First-principles data

formula	symmetry	system	theory	result
Hf3 N4 Nb1	I4/mmm	-	hybrid DFT (HSE06)	D(E) averaged from about 0.2 eV below to about 0.2 eV above EF 0.326 states/eV per atom
BaCu3O4	Cmmm	+3% biaxial strain in the (010) plane, other dimensions held	BEEF-vdW	D(E) averaged from about 0.2 eV below to about 0.2 eV above EF 0.290 states/eV per atom; DOS spin polarization near EF 9.35 %; maximum local spin moment 0.324 μ_B; strain-induced change in total energy 13.58 meV/atom; ⟨σ∥⟩ (tension positive) 4.566 GPa
Al1 Ba1 Ca1 Cu1	R3m	-	r2SCAN+rVV10	D(E) averaged from about 0.2 eV below to about 0.2 eV above EF 0.818 states/eV per atom; avg. Fermi velocity vF 3.222 10⁵ m/s
ordered Mg0.5Cd0.5Y	P4mm	-	hybrid DFT (HSE06)	D(E) averaged from about 0.2 eV below to about 0.2 eV above EF 0.741 states/eV per atom; avg. Fermi velocity vF 4.631 10⁵ m/s
Ag1 Au2 Zn1	R-3m	-	BLYP	D(E) averaged from about 0.2 eV below to about 0.2 eV above EF 0.275 states/eV per atom; avg. Fermi velocity vF 11.39 10⁵ m/s; polarization-averaged intraband plasma energy 8.415 eV; ħω_p,ab 8.202 eV; intraband plasma energy for polarisation parallel to the c axis 8.825 eV; direction-averaged resistivity scaling figure of merit (ρ0λ) 9.431 10⁻¹⁶ Ω m²
GaBNSb	P3m1	+1.2% biaxial strain in the (0001) plane	hybrid DFT (HSE06)	D(E) averaged from about 0.2 eV below to about 0.2 eV above EF 0.092 states/eV per atom
Hf1 Rh4 Ta3	Cm	-0.8% biaxial strain in the (001) plane	optB86b-vdW	D(E) averaged from about 0.2 eV below to about 0.2 eV above EF 0.759 states/eV per atom
Se4 Sn2 Te2 Zr1	P3m1	+1.5% biaxial strain in the (0001) plane, other dimensions held	r2SCAN+rVV10	D(E) averaged from about 0.2 eV below to about 0.2 eV above EF 0.107 states/eV per atom